Simulation summary

ordered SnAs₀.₈P₀.₂(100) surface (I4/mmm), 4.0 Å slab
functional: HISS
remark: doubtful: it includes the strain energy of another functional's geometry
surface energy per unit area: 0.3 J m⁻²